Within PBE, CaPbF4 [R-3m] (+2% biaxial strain in the (0001) plane) is found to have a computed lowest direct band-gap energy E_dir of 4.974 eV.